Simulation summary

- NiZr3Hf3Te2 [P-62m]: r2SCAN meta-GGA r2SCAN square-wire resistivity ρ (w = 8 nm, T = 300 K) 17.7 micro-ohm cm
- NiCa3N [Cmcm], element: Ni: r2SCAN meta-GGA mean Ni 2p3/2 core-level shift due to screening -0.02 eV
- NbTeI [C2/m]: r2SCAN+rVV10 density 6.60 g/cm^3, energy relative to competing phases 10 meV/atom, cohesive energy 4.19 eV atom⁻¹, density of states at the Fermi level 0.34 per eV per atom
- RhSbSe [P213], carriers: electrons: derived from a calculation of masses (PBEsol's bands fitted to HSE06's, with spin-orbit coupling) limited density-of-states mass m_d for electrons with the HSE06 hybrid functional 2.96 m_0
- RhMg2H6 [Fm-3m]: DFT (PBE) magnetic moment per atom 0.00 Bohr magnetons per atom
- BaTeI [P21/c]: r2SCAN+rVV10 density 5.51 g/cm^3, energy relative to competing phases -18 meV/atom, cohesive energy 3.84 eV atom⁻¹
- CuC4N3 [Fdd2]: r2SCAN meta-GGA (remark: without LO-TO splitting) highest Γ-point phonon frequency 2308 cm⁻¹
- perovskite KNiF3 [Pm-3m], (310) surface: r2SCAN+U specific surface energy 0.79 J m⁻²
- PdTh2C2 [I4/mmm]: r2SCAN meta-GGA density 10.75 g/cm^3, energy relative to competing phases -9 meV/atom, cohesive energy 6.81 eV atom⁻¹, density of states at the Fermi level 0.21 per eV per atom
- Zn2Pd3Ba [P6/mmm]: r2SCAN meta-GGA electrical resistivity at 300 K 9.9 micro-ohm cm
- Cd2SnSe4 [I-4]: r2SCAN meta-GGA electronic contribution to the dielectric constant from r2SCAN 7.05
- RhCsSeS [R3m]: r2SCAN+rVV10 magnetic moment per atom 0.00 Bohr magnetons per atom
- Pb4TlK3O6 [R3]: r2SCAN meta-GGA theoretical VBM–CBM gap 1.99 eV
- Hg3TeO6 [Ia-3]: r2SCAN meta-GGA theoretical VBM–CBM gap 1.61 eV
- ScCsO2 [R-3m]: r2SCAN meta-GGA density 5.40 g/cm^3, energy relative to competing phases 121 meV/atom, cohesive energy 5.39 eV atom⁻¹
- BaCsSb [P63/mmc]: HSE06 hybrid DFT theoretical VBM–CBM gap 1.01 eV